| formula | functional | remark | 0 K thermochemical limit for the reaction [eV] |
|---|---|---|---|
| reaction PH2I(g) + e⁻ → PH2⁻(g) + I(g) | r²SCAN-D4//ωB97X-D3(BJ) | not checked against measurements | 0.96 |